We ran r2SCAN+rVV10//rev-vdW-DF2 on the reaction 4 [Al(N(CH3)2)3]2(g) + Ta(CH3)3Cl2(g) → Al3Ta(s) + 3 Al(N(CH3)2)2(CH3)(g) + 2 Al(N(CH3)2)2Cl(g) + 7 HN(CH3)2(g) + 7 CH3NCH2(g) (remark: this method missed its lab check, putting depositions too far uphill) and found that its reaction energy from total electronic energies is 18.34 eV, its reaction free energy ΔG(T = 200 °C, pi = 1 bar for each gas) is 5.48 eV, its reaction free energy ΔG(T = 300 °C, pi = 1 bar for each gas) is 3.00 eV and its reaction free energy ΔG(T = 400 °C, pi = 1 bar for each gas) is 0.53 eV.

When the reaction Al* + 3 F* + Hacac(g) → Al vacancy + AlF2(acac)(g) + HF(g) at a top Al atom (originally bonded to 2 O and 2 F) on amorphous Al2O3 surface with an F coverage of 7.2 nm⁻² (A = 1.11 nm² per surface cell) is calculated with r2SCAN+rVV10 (remark: this method missed its lab check on which materials etch; one patch of a glass that a learned potential made; the surface is metastable, as it has a lower form), the overall reaction energy per atom removed is 2.13 eV.

When the aqueous reaction Si(OH)3-NHSi(OH)3 + HF + H3O⁺ (Si–N cleavage, silicon nitride cluster model) (microsolvated by 3 additional H2O, c(preassociated etchant) = 1 mol/L, associative path) is calculated with ωB97M-V/C-PCM//B3LYP-D4 (remark: this method missed its lab check; ωB97M-V's Si-N barriers are far below those from measured etch rates), the Gibbs energy of activation at 25 °C taken as the largest increase from the reactants or any preceding minimum is 17.2 kJ/mol and the log10(k_Eyring/s⁻¹) per bond at 25 °C with 1 mol/L pre-associated etchant is 9.8.

We ran DFT-r2SCAN on C on Si's site next to O on C's site in 4H-SiC (P63mc) (4H polytype, charge +2, on the Si site with 4 C at 1.88 to 1.89 Å and the C site with 4 Si at 1.88 to 1.90 Å) (remark: such values missed their lab check) and found that its ΔEB(C 1s) w.r.t. perfect bulk (initial-state approx., 1 atom, 1.4 Å from defect center) is 4.63 eV, its initial-state C 1s core-level binding-energy shift relative to the perfect crystal (single atom 2.1 Å from the defect center, lower value of the 2 inequivalent sites at that distance) is 1.93 eV, its initial-state ΔEB(C 1s) w.r.t. perfect crystal (avg. of 2 atoms at r = 2.1 Å from defect center, higher-valued of 2 site types at this r) is 2.01 eV, its average change in carbon 1s binding energy from its perfect-crystal value for 2 atoms 3.2 Å from the defect center (initial-state approximation) is 0.93 eV, its average change in carbon 1s binding energy from its perfect-crystal value for 2 atoms 3.7 Å from the defect center (initial-state approximation) is 0.73 eV and its average change in carbon 1s binding energy from its perfect-crystal value for 2 atoms 4.0 Å from the defect center (initial-state approximation) is 0.67 eV.